Within r2SCAN+rVV10, the reaction Si-C + CH3OH → Si-OCH3 + H-C of one molecule with one Si-C bond in hydrogenated amorphous silicon carbonitride (SiCN:H) with 39% H (modelled as Si36N22C28H54) (at one 1.96 Å bond picked for a low transition state, with the attacked Si bonded to 1 N and 3 C, and the leaving C to 1 H and 3 Si at angles of 102°, 111° and 121° to the bond) (remark: the glass is a bond-switching model) is found to have a zero-point contribution to the precursor-state energy (referenced to the gas-phase molecule and pristine glass) of 0.07 eV, a transition-state ΔZPE with respect to the free molecule and the bare glass of 0.04 eV and a change in zero-point energy on reaction (from the free molecule and the empty glass) of 0.10 eV. Within r2SCAN+rVV10, the reaction B-C + H2 → B-H + H-C of one molecule with one B-C bond in amorphous SiBCN with 8 at.% H (Si<sub>28</sub>B<sub>24</sub>N<sub>54</sub>C<sub>8</sub>H<sub>10</sub> model) (at one 1.72 Å B–C bond selected for a low transition-state energy, attacked B coordinated by 1 N and 2 C, leaving C by 4 B at 87°, 109° and 119° to that bond) (remark: the glass is a bond-switching model; this glass's gap and easiest reactions may be those of defects) is found to have a zero-point contribution to the precursor-state energy (referenced to the gas-phase molecule and pristine glass) of 0.04 eV and a change in zero-point energy on reaction (from the free molecule and the empty glass) of 0.28 eV. The reaction Si-O + HBr → Si-Br + H-O of one molecule with one Si-O bond in low-k organosilicate glass (SiCOH) with a 2:3 CH3:Si ratio (Si<sub>27</sub>C<sub>18</sub>O<sub>45</sub>H<sub>54</sub> supercell) (representative scissile bond of 1.62 Å, attacked Si center bearing 3 O and 1 C, departing O 2-fold coordinated by Si with a bond angle of 150°) was studied in r2SCAN+rVV10 (remark: the glass is a bond-switching model), where its zero-point contribution to the precursor-state energy (referenced to the gas-phase molecule and pristine glass) equals 0.04 eV and its change in zero-point energy on reaction (from the free molecule and the empty glass) equals 0.14 eV. Within r2SCAN+rVV10, the reaction Si-O + H2 → Si-H + H-O of one molecule with one Si-O bond in fluorinated silicate glass (SiOF) containing 7 at.% F (Si<sub>36</sub>F<sub>8</sub>O<sub>68</sub> cell) (at a typical Si–O–Si linkage of 128°, breaking bond 1.62 Å, target Si bonded to 4 O, leaving O to 2 Si) (remark: the glass is a bond-switching model) is found to have a zero-point contribution to the precursor-state energy (referenced to the gas-phase molecule and pristine glass) of 0.02 eV and a change in zero-point energy on reaction (from the free molecule and the empty glass) of 0.25 eV.